Crystal; Symmetry; System; Method; Remark; Result
trigonal MoSnSi; P3₂12, no. 153; -2% biaxial strain in the (0001) plane; GGA-PBEsol; -; "strain energy per atom 13.59 meV atom⁻¹; average in-plane stress (σxx + σyy)/2 (tensile > 0) -7.047 GPa"
Ti2CO2; I-4m2; +2.4% biaxial strain in the (110) plane; PET-OMat-S+D3(BJ) (machine-learned potential); -; "strain energy per atom 4.922 meV atom⁻¹; average in-plane stress (σxx + σyy)/2 (tensile > 0) 2.579 GPa"
monoclinic MgCdZn₄O₆; P2/m, no. 10; -1.6% biaxial strain in the (001) plane; GGA-PBEsol; -; "strain energy per atom 5.291 meV atom⁻¹; average in-plane stress (σxx + σyy)/2 (tensile > 0) -5.017 GPa"
zinc-blende ZnS; F-43m; +2% biaxial strain in the (001) plane; GGA-PBEsol; -; "strain energy per atom 4.061 meV atom⁻¹; average in-plane stress (σxx + σyy)/2 (tensile > 0) 1.753 GPa"
orthorhombic Ag₂InGaTe₄; Fmm2, no. 42; +1.2% uniaxial strain along [010]; PET-OMAD-S (machine-learned potential); -; "strain energy per atom 0.683 meV atom⁻¹; uniaxial stress σ (positive in tension) 0.570 GPa"
WMoSe2Te2; P-6m2; +1.5% biaxial strain in the (0001) plane; r2SCAN+D3(BJ); -; "strain energy per atom 5.788 meV atom⁻¹; average in-plane stress (σxx + σyy)/2 (tensile > 0) 2.738 GPa"
ferroelectric LiTaO₃; R3c, no. 161; +1% uniaxial strain along [11-20]; GGA-PBEsol; -; "strain energy per atom 0.546 meV atom⁻¹; uniaxial stress σ (positive in tension) 2.035 GPa"
MoS₂; -; isolated sheet, -1.6% uniaxial strain in its plane, at right angles to a shortest lattice vector; PET-OMAD-S (machine-learned potential); -; "strain energy per atom 2.993 meV atom⁻¹; 2D uniaxial stress σ (positive in tension) -1.980 N/m"
monoclinic W₂MoGe₂Si₄; Cm, no. 8; -3% uniaxial strain along [010]; MACE-MPA-0 (machine-learned potential); -; "strain energy per atom 15.27 meV atom⁻¹; uniaxial stress σ (positive in tension) -11.32 GPa"
rhombohedral ScZnAlO₄; R3m, no. 160; -3.6% biaxial strain in the (0001) plane, other dimensions held; rigid-ion Morse (force field); -; "strain energy per atom 44.32 meV atom⁻¹; average in-plane stress (σxx + σyy)/2 (tensile > 0) -20.35 GPa"
Ge3Si3N8; P-6; -0.75% biaxial strain in the (0001) plane; GGA-PBEsol; doubtful; "strain energy per atom 2.232 meV atom⁻¹; orientationally averaged effective hole mass (harmonic average) 7.672 mₑ"
orthorhombic CdZn₂O₃; Imm2, no. 44; +1.5% biaxial strain in the (001) plane, other dimensions held; r²SCAN; -; "strain energy per atom 4.945 meV atom⁻¹; average in-plane stress (σxx + σyy)/2 (tensile > 0) 3.907 GPa"
hexagonal BN; P6̄m2, no. 187; -1.5% uniaxial strain along [11-20]; GFN1-xTB (tight binding); -; "strain energy per atom 5.128 meV atom⁻¹; uniaxial stress σ (positive in tension) -11.92 GPa"
hexagonal La₂O₂S; P3̄m1, no. 164; +1.5% biaxial strain in the (0001) plane, other dimensions held; RPBE; -; "strain energy per atom 5.456 meV atom⁻¹; average in-plane stress (σxx + σyy)/2 (tensile > 0) 2.803 GPa"
zincblende AlP; F4̄3m, no. 216; -1.2% biaxial strain in the (110) plane; GGA-PBE; -; "strain energy per atom 3.340 meV atom⁻¹; average in-plane stress (σxx + σyy)/2 (tensile > 0) -2.092 GPa"
hexagonal MoSSe; P6̄m2, no. 187; +1.8% shear strain between [1-100] and [11-20]; DFT-LDA; -; "strain energy per atom 1.558 meV atom⁻¹; σ_shear 1.500 GPa"